reaction Mo(CH2CHCH2)Cp(CO)2* → Mo(CH2CHCH2)(CO)2* + (Cp)* on Mo(110) precovered with 4.6 H per nm², 1.75 nm² cell / harmonic transition-state theory on RPBE//rev-vdW-DF2 (remark: may be too fast, as any rise to the separated fragments isn't counted; DFT didn't follow the whole path) / log10 of the reactive sticking coefficient at 300 °C, neglecting site blocking by the layer: -4.8
reaction O2* → 2 O* on Ru(0001) precovered with 1.3 dmbd per nm², 1.59 nm² cell, dmbd: 2,3-dimethylbutadiene / harmonic transition-state theory on optB88-vdW//rev-vdW-DF2 (remark: the same calculation in rev-vdW-DF2 missed its lab check on clean surfaces' barriers; any barrier to entering the layer is left out) / log10 of the reactive sticking coefficient at 300 °C, neglecting site blocking by the layer: 0.0
Rh(CH₂CHCH₂)₃* → Rh(CH₂CHCH₂)₂* + CH₂CHCH₂* on NH/Rh(111) (NH precoverage = 5.7 nm⁻²), 1.57 nm² cell / harmonic transition-state theory on rev-vdW-DF2 (remark: this method missed its lab check on clean surfaces' barriers; any barrier to entering the layer is left out; no saddle, and the path may rise further; may be too fast, as any rise to the separated fragments isn't counted) / log10 of the reactive sticking coefficient at 300 °C, neglecting site blocking by the layer: -5.2